Computed values

According to PBE+D3(BJ), a sheet of BiSb3Se3Te3 in Cm (1 layer) (remark: doubtful) has an ionization potential of 4.9 eV.